LDA gives a (010)-oriented intermetallic Pd4AuSn surface in C2/m, No. 12 (film thickness 7.9 Å) (remark: doubtful: it includes the strain energy of another functional's geometry) a surface energy of 1.89 J/m2.
HSE06 gives the (100) surface of ZrTa2N (zirconium tantalum nitride) in P4/nmm, No. 129 (film thickness 4.9 Å) (remark: doubtful: it includes the strain energy of another functional's geometry) a surface energy of 2.62 J/m2.
r2SCAN predicts that the (11-20) surface of SrLaCu2Sb2 in P-3m1 (6.6 Å film) has a surface energy of 0.98 J/m2.
r2SCAN gives the (11-20) surface of TiTaW in P3m1 (9.0 Å film) a surface energy of 2.58 J/m2.
PET-OMat-S (machine-learned potential) predicts that the (100) surface of Ag2InGaTe4 in I-42m (9.4 Å film) has a surface energy of 0.39 J/m2.
r2SCAN+SOC predicts that the (100) surface of V2WSi2 in P4/mbm (19.3 Å film) (remark: doubtful: it includes the strain energy of another functional's geometry) has a surface energy of 2.51 J/m2.
mBEEF predicts that the (110) surface of LiNi2Si (lithium nickel silicide) in Fm-3m, No. 225 (film thickness 7.7 Å) (remark: doubtful: it includes the strain energy of another functional's geometry) has a surface energy of 1.44 J/m2.
PBEsol predicts that the (11-20) surface of ZrTaCSn in P-3m1 (8.2 Å film) has a surface energy of 2.18 J/m2.
LDA predicts that a (101)-oriented intermetallic Rh5Cu surface in P4/mmm, No. 123 (film thickness 10.4 Å) (remark: doubtful: it includes the strain energy of another functional's geometry) has a surface energy of 2.75 J/m2.
HSE06 gives the (110) surface of TiNbRu2 in P4/mmm (10.8 Å film) (remark: doubtful: it includes the strain energy of another functional's geometry) a surface energy of 2.47 J/m2.
r2SCAN predicts that the (100) surface of VFePtPd in I-4m2 (5.6 Å film) (remark: doubtful) has a surface energy of 2.42 J/m2.
optPBE-vdW gives a (10-10)-oriented intermetallic BaPdAg2In4 surface in R-3m, No. 166 (film thickness 4.0 Å) (remark: doubtful: it includes the strain energy of another functional's geometry) a surface energy of 0.71 J/m2.
PBEsol gives the (110) surface of TiNb2C2 (titanium niobium carbide) in C2/c, No. 15 (film thickness 13.3 Å) a surface energy of 3.42 J/m2.
N12 predicts that a (001)-oriented intermetallic NiCu8 surface in I4/mmm, No. 139 (film thickness 3.6 Å) (remark: doubtful: it includes the strain energy of another functional's geometry) has a surface energy of 1.68 J/m2.
r2SCAN predicts that the (100) surface of Cs2SnCl4Br2 in I4/mmm (15.0 Å film) has a surface energy of 0.12 J/m2.
PBEsol predicts that the (110) surface of Rh2ZnGe (rhodium zinc germanide) in P4/mmm, No. 123 (film thickness 6.4 Å) has a surface energy of 1.42 J/m2.